First-principles data

a dielectric-dependent hybrid + spin-orbit coupling predicts that the KTaO₃/BiSc₀.₅Lu₀.₅O₃ heterojunction, pseudomorphic on KTaO₃(001) has a valence band lineup (KTaO₃ measured from BiSc₀.₅Lu₀.₅O₃) of -1.045 eV, a calculated band gap of KTaO₃ of 3.775 eV and a calculated band gap of BiSc₀.₅Lu₀.₅O₃ of 3.617 eV.
HSE06 + spin-orbit coupling predicts that Al0.0625Ga0.9375N/Al0.25Ga0.75N on GaN(0001) (remark: this method failed a lab check: barrier for holes) has a valence band lineup (Al₀.₀₆₂₅Ga₀.₉₃₇₅N measured from Al₀.₂₅Ga₀.₇₅N) of 0.123 eV.